Simulation summary

## K4LiSn2N3 (P1)
r2SCAN meta-GGA results
cell volume per atom: 30.2 A^3/atom

## CaAg2VO4 (P-1)
r²SCAN+U results
cell volume per atom: 14.7 A^3/atom

## CuGe₂O₅ (Pnnm, #58)
r2SCAN meta-GGA results
cell volume per atom: 12.2 A^3/atom

## Gd₂Mo₂O₇ (I4₁/a, #88)
r²SCAN+U results
cell volume per atom: 12.7 A^3/atom

## Cu2TiO4 (I4/mmm)
r2SCAN meta-GGA results
cell volume per atom: 10.6 A^3/atom

## Zr₆Ti₁₂O (R-3m, #166)
r2SCAN meta-GGA results
cell volume per atom: 18.5 A^3/atom

## Sr₂AlIrS₅ (P2/c, #13)
r2SCAN meta-GGA results
cell volume per atom: 24.0 A^3/atom

## Cu₃NiO₅ (P-1, #2)
r²SCAN+U results
cell volume per atom: 9.7 A^3/atom

## BaMnFe₄O₈ (P-31m, #162)
HSE06 hybrid DFT results
cell volume per atom: 13.0 A^3/atom

## Sc₂Zr₄O₈Se₂S (P3m1, #156)
r²SCAN+rVV10 results
cell volume per atom: 14.2 A^3/atom

## BaLaNbO₅ (P4/nmm, #129)
r2SCAN meta-GGA results
cell volume per atom: 16.6 A^3/atom

## VI₂ (Pnnm, #58)
r²SCAN+U+rVV10 results
cell volume per atom: 31.6 A^3/atom

## Cr₂IrSe₅ (P2₁/m, #11)
r²SCAN+rVV10 results
cell volume per atom: 19.9 A^3/atom

## NbVO4F2 (P1)
r²SCAN+rVV10 results
cell volume per atom: 12.4 A^3/atom

## Fe5Co2Al7 (C2/m)
r2SCAN meta-GGA results
cell volume per atom: 12.2 A^3/atom

## NiGaSbS4 (P-42m)
r²SCAN+rVV10 results
cell volume per atom: 23.5 A^3/atom